Simulation summary

When TcGaGe in I4/mmm is calculated with DFT (r2SCAN), the ρ is 8.33 g/cm³, the signed distance to the hull of all other phases (positive above) is 161 meV per atom, the cohesive energy is 4.42 eV/atom and the density of states at the Fermi energy is 0.48 per eV per atom.

We ran r²SCAN+rVV10 on MgHg₂Te₃ in No. 156 and found that its ρ is 6.53 g/cm³, its signed distance to the hull of all other phases (positive above) is 8 meV per atom and its cohesive energy is 2.24 eV/atom.

We ran r²SCAN+rVV10 on Mg2In6Sn in P-1 and found that its ρ is 6.38 g/cm³, its cohesive energy is 2.60 eV/atom and its density of states at the Fermi energy is 0.42 per eV per atom.

We ran r²SCAN+U on Mg3FeO4 in Pm-3m and found that its ρ is 4.18 g/cm³ and its signed distance to the hull of all other phases (positive above) is 19 meV per atom.

When fresnoite-type Rb₂V₃O₈ is calculated with r²SCAN+U, the ρ is 3.38 g/cm³ and the signed distance to the hull of all other phases (positive above) is -25 meV per atom.

We ran DFT (r2SCAN) on Sr₂La₈GeSi₅O₂₆ in No. 1 and found that its ρ is 5.33 g/cm³, its signed distance to the hull of all other phases (positive above) is 1 meV per atom and its cohesive energy is 6.71 eV/atom.

When Fe₁₇Ti₁₁O₄₂ in No. 1 is calculated with r²SCAN+U, the ρ is 4.85 g/cm³ and the signed distance to the hull of all other phases (positive above) is 14 meV per atom.

When Ho₃Fe₂Ni₇ in No. 166 is calculated with DFT (r2SCAN), the ρ is 9.87 g/cm³, the signed distance to the hull of all other phases (positive above) is 10 meV per atom and the density of states at the Fermi energy is 0.60 per eV per atom.